{"formula": "one Na atom on free-standing graphene with a divacancy whose 4 rim atoms each carry one H", "xc": "HSE06+rVV10 on r2SCAN+rVV10 geometries", "remark": "the same calculation in r2SCAN+rVV10 missed its lab check", "binding energy (at its deepest site, against the free atom, positive if bound) [eV]": 0.91, "energy relative to the free atom (at the transition state for passing through) [eV]": 1.25, "energy relative to an adatom on the pristine sheet (at its deepest site) [eV]": -0.12, "energy relative to an adatom on the pristine sheet (at the transition state for passing through) [eV]": 2.04}
{"formula": "polar orthorhombic (Pca21) Hf0.5Zr0.5O2", "case": "(001) film, -1% biaxial strain, Hf16Zr16O64 SQS cell, homogeneous polarization switching via the tetragonal phase", "xc": "r2SCAN+rVV10", "remark": "this method missed its lab check; real films switch at far lower fields", "intrinsic coercive field from the path's steepest slope (forward) [MV/cm]": 15.4, "intrinsic coercive field from the path's steepest slope (backward) [MV/cm]": 15.4}